First-principles data

4H-SiC, P in an interstitial position, 4H polytype, +1 charge state, defect concentration 1×10²⁰ cm⁻³, free-carrier scattering neglected; PBEsol (partly with r2SCAN force constants) + T-matrix and Boltzmann transport (remark: the same calculation in r2SCAN missed its lab check on dopants that give free carriers; the defect's scattering is probably a little low; from a small supercell, whose images affect the defect strongly); mean phonon-defect scattering rate (2 THz) 1.3 ns⁻¹; mean phonon-defect scattering rate (3 THz) 11 ns⁻¹; mean phonon-defect scattering rate (4 THz) 79 ns⁻¹; mean phonon-defect scattering rate (6 THz) 240 ns⁻¹; mean phonon-defect scattering rate (8 THz) 170 ns⁻¹; mean phonon-defect scattering rate (12 THz) 130 ns⁻¹
zinc-blende AlP [F-43m], As on P's site, neutral, 1e20 defects/cm³; HSE06 (partly with r2SCAN force constants) + T-matrix and Boltzmann transport (remark: the same calculation in r2SCAN missed its lab check); mean phonon-defect scattering rate (1 THz) 0.10 ns⁻¹; mean phonon-defect scattering rate (1.5 THz) 0.66 ns⁻¹; mean phonon-defect scattering rate (2 THz) 3.2 ns⁻¹; mean phonon-defect scattering rate (3 THz) 74 ns⁻¹; mean phonon-defect scattering rate (4 THz) 68 ns⁻¹; mean phonon-defect scattering rate (6 THz) 39 ns⁻¹
corundum (Al2O3), Zn incorporated on the Al sublattice, charge state -1, free-carrier scattering neglected, defect concentration 1 × 10²⁰ cm⁻³; HSE06 (partly with r2SCAN force constants) + T-matrix and Boltzmann transport (remark: the same calculation in r2SCAN missed its lab check on dopants that give free carriers; the defect's scattering is probably a little low); mean phonon-defect scattering rate (2 THz) 0.37 ns⁻¹; mean phonon-defect scattering rate (3 THz) 3.2 ns⁻¹; mean phonon-defect scattering rate (4 THz) 44 ns⁻¹; mean phonon-defect scattering rate (6 THz) 150 ns⁻¹; mean phonon-defect scattering rate (8 THz) 84 ns⁻¹; mean phonon-defect scattering rate (12 THz) 110 ns⁻¹
zinc blende GaP [F-43m, No. 216], B incorporated on the Ga sublattice, charge state 0, 1×10²⁰ defects per cm³; r2SCAN + T-matrix and Boltzmann transport (remark: this method missed its lab check); mean phonon-defect scattering rate (0.5 THz) 0.010 ns⁻¹; mean phonon-defect scattering rate (1 THz) 0.17 ns⁻¹; mean phonon-defect scattering rate (1.5 THz) 1.0 ns⁻¹; mean phonon-defect scattering rate (2 THz) 4.1 ns⁻¹; mean phonon-defect scattering rate (3 THz) 33 ns⁻¹
beta-Ga2O3, Fe in an interstitial position, 1 × 10^20 defects per cm^3, each with charge +1 and 3 unpaired electrons, no phonon scattering by free carriers; HSE06 (partly with r2SCAN force constants) + T-matrix and Boltzmann transport (remark: the same calculation in r2SCAN missed its lab check on dopants that give free carriers; the defect's scattering is probably a little low; leaves out scattering by the defect's spin or reorientation; rough, as an atom is too loosely held to be harmonic); mean phonon-defect scattering rate (1.5 THz) 100 ns⁻¹; mean phonon-defect scattering rate (2 THz) 25 ns⁻¹; mean phonon-defect scattering rate (3 THz) 98 ns⁻¹; mean phonon-defect scattering rate (4 THz) 88 ns⁻¹; mean phonon-defect scattering rate (6 THz) 98 ns⁻¹
C [Fd-3m, No. 227], vanadium on a lattice site, charge state +1, off-center V, free-carrier scattering neglected, defect concentration 1×10²⁰ cm⁻³; PBEsol (partly with r2SCAN force constants) + T-matrix and Boltzmann transport (remark: the same calculation in r2SCAN missed its lab check on dopants that give free carriers; from a small supercell, whose images affect the defect strongly); mean phonon-defect scattering rate (4 THz) 0.97 ns⁻¹; mean phonon-defect scattering rate (6 THz) 8.1 ns⁻¹; mean phonon-defect scattering rate (8 THz) 110 ns⁻¹; mean phonon-defect scattering rate (12 THz) 150 ns⁻¹; mean phonon-defect scattering rate (16 THz) 150 ns⁻¹; mean phonon-defect scattering rate (24 THz) 140 ns⁻¹
BN [F-43m], Si on N's site, charge -1, no free-carrier scattering, 1e20 defects/cm³; HSE06 (partly with r2SCAN force constants) + T-matrix and Boltzmann transport (remark: the same calculation in r2SCAN missed its lab check on dopants that give free carriers; the defect's scattering is probably a little low); mean phonon-defect scattering rate (3 THz) 0.074 ns⁻¹; mean phonon-defect scattering rate (4 THz) 0.25 ns⁻¹; mean phonon-defect scattering rate (6 THz) 1.5 ns⁻¹; mean phonon-defect scattering rate (8 THz) 6.5 ns⁻¹; mean phonon-defect scattering rate (12 THz) 150 ns⁻¹; mean phonon-defect scattering rate (16 THz) 150 ns⁻¹
wurtzite ZnO [P63mc], Na on Zn's site, charge -1, no free-carrier scattering, 1e20 defects/cm³; r2SCAN + T-matrix and Boltzmann transport (remark: this method missed its lab check on dopants that give free carriers; the defect's scattering is probably a little low); mean phonon-defect scattering rate (1.5 THz) 2.0 ns⁻¹; mean phonon-defect scattering rate (2 THz) 5.8 ns⁻¹; mean phonon-defect scattering rate (3 THz) 23 ns⁻¹; mean phonon-defect scattering rate (4 THz) 24 ns⁻¹